First-principles data

formula, space group, measured, functional, calculated bandgap [eV]
Y4SiTe3, "P2/c, monoclinic", -, DFT-HSE06, 0.00
As2O3, "P42/n, tetragonal", As2O3 (phase not stated): band gap = 4.0 eV, DFT-HSE06, 4.70
ordered CdSe0.25S0.75, "R3m, rhombohedral", -, DFT-HSE06, 1.71
MnZrGe, "P-62m, hexagonal", -, DFT-r2SCAN, 0.00